| Crystal | Case | Functional | Remark | Result |
|---|---|---|---|---|
| clean TiN (100) facet | tricarbonyl(trimethylenemethane)ruthenium adsorbed on a full inhibitor layer of isopropanol (bound by iPrOH → C3H7O* + ½ H2; 5.0 per nm²), less one molecule per cell,, 1.78 nm² cell, gas at 10 Pa | transition-state theory on optB88-vdW//r2SCAN+rVV10 | not checked against measurements; its electronic state is in doubt; with estimated vibrations | base-10 logarithm of the equilibrium fractional coverage of the intact adsorbate at 250 °C, without reactions -7.4 |
| hydroxylated monoclinic ZrO2(-111), with 4.5 bridging OH per nm² | bis(acetylacetonato)dioxomolybdenum adsorbed, 1.33 nm² cell, gas at 10 Pa | transition-state theory on optB88-vdW//r2SCAN+rVV10 | not checked against measurements; includes a rearrangement of the surface | base-10 logarithm of the equilibrium fractional coverage of the intact adsorbate at 250 °C, without reactions 0.0 |
| amorphous Al2O3 surface with an OH density of 7.2 nm⁻² | trimethylindium adsorbed on a full inhibitor layer of aniline (bound by aniline + OH* → C6H6N* + H2O; 4.5 per nm²), 1.11 nm² cell, gas at 10 Pa | transition-state theory on optB88-vdW//r2SCAN+rVV10 | not checked against measurements; one patch of a glass that a learned potential made; the slab has a lower form; with estimated vibrations | base-10 logarithm of the equilibrium fractional coverage of the intact adsorbate at 250 °C, without reactions -7.8 |
| amorphous WO3 with an OH density of 4.1 nm⁻², as a model of native W oxide | H2 adsorbed on a full inhibitor layer of acetic acid (bound by AcOH + OH* → C2H3O2* + H2O; 3.4 per nm²), 1.46 nm² cell, gas at 10 Pa | transition-state theory on rev-vdW-DF2//r2SCAN+rVV10 | r2SCAN+rVV10 missed its lab check on layers' densities and losses; one patch of a glass that a learned potential made; the reference surface relaxed to a lower form | base-10 logarithm of the equilibrium fractional coverage of the intact adsorbate at 250 °C, without reactions -7.3 |
| pristine Ru(0001) | tricarbonyl(trimethylenemethane)ruthenium adsorbed on a full inhibitor layer of diethyl sulfide (bound by Et2S → C2H5S* + C2H5*; 2.5 per nm²), 1.57 nm² cell, gas at 10 Pa | transition-state theory on r2SCAN+rVV10 | not checked against measurements; with estimated vibrations | base-10 logarithm of the equilibrium fractional coverage of the intact adsorbate at 250 °C, without reactions -7.9 |
| pristine Pt(111) | HfCl4 adsorbed on a full inhibitor layer of aniline (bound by aniline → aniline*; 1.8 per nm²), 1.67 nm² cell, gas at 10 Pa | transition-state theory on r2SCAN+rVV10 | not checked against measurements; it binds more strongly between the inhibitors; rates may be too high at low temperature; with estimated vibrations | base-10 logarithm of the equilibrium fractional coverage of the intact adsorbate at 250 °C, without reactions -1.1 |
| chlorinated monoclinic HfO2(-111), with 2.3 terminal Cl and 6.9 bridging Cl per nm² | MoF6 adsorbed, 1.31 nm² cell, gas at 10 Pa | transition-state theory on optB88-vdW//r2SCAN+rVV10 | not checked against measurements; includes the strain of a crowded layer | base-10 logarithm of the equilibrium fractional coverage of the intact adsorbate at 250 °C, without reactions -8.5 |
| bare Ir(111) | MoCl5 adsorbed on a full inhibitor layer of (dimethylamino)trimethylsilane (bound by SiMe3(NMe2) → SiC5H14N* + ½ H2; 1.9 per nm²), 1.59 nm² cell, gas at 10 Pa | transition-state theory on r2SCAN+rVV10 | not checked against measurements; it binds more strongly between the inhibitors; the adsorbed precursor is ionized, so this holds only at about one per cell; with estimated vibrations | base-10 logarithm of the equilibrium fractional coverage of the intact adsorbate at 400 °C, without reactions -0.3 |